DFT results

Ba₄Ga₂O [P2₁/m, monoclinic], neutral vacant Ga site (6-fold site), 28-atom cell
functional: GGA-PBEsol
density of states within about 0.4 eV of the Fermi level: 0.785 states/eV per atom